formula	system	theory	remark	stable charge state throughout the Si band gap [e]
Zr on Si's site near the interface of Hf0.5Zr0.5O2/SiO2 on Si(001)	0.8 Å inside a-SiO2, from interface 3, the second interface of SiO2 with Hf0.5Zr0.5O2, at a 4-fold O-coordinated site	r²SCAN	one site in one model; shallow levels aren't counted	0.00
an O vacancy with added 2 F near the interface of SiO2 on Si(001) (model 2)	0.8 Å into the Si from interface 1	HISS	one site in one model; shallow levels aren't counted	0.00
Si dangling bond (backed by two Si and one O) with B in place of the Si near the interface of HfO2/SiO2 on Si(001)	interface 4 (lower Si(001) face in contact with SiO2), 0.5 Å into the Si	r²SCAN	one site in one model; shallow levels aren't counted	0.00
Si on Hf's site near the interface of HfO2 on Si(001)	6.2 Å deep in a-HfO2 on the lower Si(001) face, interface 2, 6 O neighbours	HSE06	one site in one model; shallow levels aren't counted; includes a wider rearrangement of the stack	0.00